Task: estimate the DFT-r2SCAN result for AuSn8Sb in C222 (ε_biax = +1.5% in the (001) plane).
Answer: lattice constant a 6.609 Å, length of lattice vector b 12.77 Å, length of lattice vector c 6.631 Å, volumetric mass density 7.525 g/cm3, average nearest-neighbor distance 2.945 Å and minimum distance from Au to its nearest neighbors 2.886 Å

Q: What does PET-OMat-S (machine-learned potential) give for Re2NiSn in Ama2?
A: The V/N is 15.5 Å^3/atom.

Task: estimate the PET-OMat-S (machine-learned potential) result for CdHgSeTe in Pmm2.
Answer: modulus of rigidity (Hill average) 13.65 GPa, isotropic Young's modulus in the Voigt–Reuss–Hill (VRH) scheme 36.52 GPa, ν (Hill average) 0.338, vL (polycrystal) 2.940 km/s, speed of sound (shear waves, polycrystal) 1.455 km/s and Debye temperature (elastic) 150.9 K

Q: What does DFT-PBE give for Cs2CuAsI6 in Fm-3m?
A: The enthalpy of formation is -0.82 eV/atom.

Task: estimate the DFT-PBEsol result for Zr2MoRh3 in R-3m (ε_biax = +3% in the (0001) plane).
Answer: average DOS within approximately ±0.2 eV of the Fermi level 1.026 states/eV per atom

Task: estimate the r²SCAN+SOC result for Pb2SnTiO6 in Fm-3m.
Answer: effective mass of electrons 0.31 m0

Task: estimate the MACE-MPA-0 (machine-learned potential) result for SrCa2Cu3O6 in Cmmm.
Answer: lowest q = 0 optical phonon frequency ν_opt (minus sign if imaginary) 91.13 1/cm

Q: What does DFT-PBEsol give for HfRhGe in P-62m (under 6 GPa pressure)?
A: The V/N is 15.5 Å^3/atom.

Task: estimate the DFT (LDA) result for Pt3Ni4 in Cm (FM spin arrangement) (remark: doubtful: it includes the strain energy of another functional's geometry).
Answer: enthalpy of formation 0.00 eV/atom

Q: What does DFT-PBE give for InBSbAs in R3m?
A: The V/N is 21.8 Å^3/atom.

Task: estimate the WC result for LiPdIn2 in Fm-3m.
Answer: V/N 17.7 Å^3/atom

Task: estimate the MS2 result for TiGe2TaO6 in Fm-3m.
Answer: average DOS within approximately ±0.2 eV of the Fermi level 0.427 states/eV per atom